DFT results

SOGGA predicts that the (010) surface of Hf3Ti2In (Cmmm) (19.8 Å film) has a work function Φ of 4.05 eV.
DFT-LDA gives a (100) slab of La₃Si₂C₂ (I4/mmm) (7.6 Å thick layer) a work function Φ of 3.14 eV.
HSE predicts that a (100) slab of Y₆BS₅ (C2/m) (9.4 Å thick layer) has a work function Φ of 3.34 eV.
r²SCAN predicts that the (001) surface of Fe4Pd4Ni (I4/mmm) (7.2 Å film) has a work function Φ of 4.38 eV.
HISS predicts that a (010)-oriented film of Ag₅Sn (approx. thickness: 9 Å, orientation: {110} (parent cubic basis)) (remark: doubtful) has a work function Φ of 3.76 eV.
r²SCAN predicts that the (110) surface of Ti2Ga3 (P4/m) (17.6 Å film) has a work function Φ of 3.74 eV.
HSE12 predicts that the (100) surface of CaAuIn (Pnma) (14.6 Å film) has a work function Φ of 2.84 eV.
MVS predicts that a (11-20) film of YNi2Ga (about 12 Å thick (on the ordered crystal's own axes), with In for the outermost Ga) has a work function Φ of 4.35 eV.
GGA-PBEsol gives a (110) slab of W₄Rh₅Zn (P4/mmm) (7.8 Å thick layer) a work function Φ of 4.81 eV.
GGA-PBEsol predicts that the (100) surface of Ba2LaRh (P4/nmm) (12.3 Å film) has a work function Φ of 2.49 eV.
HSE predicts that the (001) surface of Sr2Ag (Pnma) (11.1 Å film) has a work function Φ of 2.54 eV.
HSE gives the (11-20) surface of Ta4AuC2As (P-6m2) (6.5 Å film) a work function Φ of 4.00 eV.
r²SCAN+rVV10+SOC gives a (110) slab of W₂IrPt (P4/mmm) (9.6 Å thick layer) a work function Φ of 4.90 eV.
SG4 gives the (10-10) surface of Sc4RhCu2Ga (R-3m) (6.6 Å film) a work function Φ of 3.36 eV.
HISS+SOC predicts that an atomically thin sheet of MoVTe₄ (Cm) (1-layer) has a work function Φ of 5.11 eV.
GGA-PBEsol gives the (001) surface of VCoAs (Pnma) (3.4 Å film) a work function Φ of 4.27 eV.
HISS predicts that the (110) surface of Y3PdCu2 (P4/mmm) (4.9 Å film) has a work function Φ of 3.04 eV.
HSE gives a (010) slab of NbWMo₄ (Cmm2) (8.9 Å thick layer) a work function Φ of 4.66 eV.
HISS gives a (100) slab of CrRh₈ (I4/mmm) (8.0 Å thick layer) a work function Φ of 4.03 eV.
GGA-PBEsol predicts that the (100) surface of Au5Cu (Cmmm) (9.8 Å film) has a work function Φ of 5.04 eV.
r²SCAN predicts that a (110) slab of MgAgSn (I4/mmm) (4.5 Å thick layer) (remark: doubtful) has a work function Φ of 4.00 eV.
HSE gives a (110) slab of Ta₃Nb₂Au (P4/mmm) (9.4 Å thick layer) a work function Φ of 4.65 eV.
GGA-PBEsol predicts that a (11-20) slab of LaYNi₄Sn₂ (P-6m2) (8.7 Å thick layer) has a work function Φ of 3.85 eV.
HSE predicts that a (010) slab of ZrInSb₂ (Amm2) (5.9 Å thick layer) has a work function Φ of 4.20 eV.